Computed values

Formula & Symmetry & System & Functional & Remark & Result \\
\hline
orthorhombic Sc$_{3}$BO$_{6}$ & Pnma & - & HSE06 hybrid DFT & - & calculated bandgap energy 6.1 eV \\
SrRh2P2 & I4/mmm & - & DFT (PBEsol) & - & volume per atom 18 Å³ per atom \\
tetragonal Hf$_{4}$NiAs & I422 & gap: HSE06 & an index that was given by hand & with an index that was given by hand & mask's best-focus shift between two pitches 7.0 nm; thickness giving an optical density (OD) of 3 at a wavelength of 193 nm 76 nm; dense-line contrast of the mask 97.1 %; n$_{film}$(193 nm) 1.52; film extinction coefficient at 193 nm 1.42 \\
Tl3NbSe4 & I-43m & - & HSEsol & - & ΔH$_{f}$ -0.6 eV per atom \\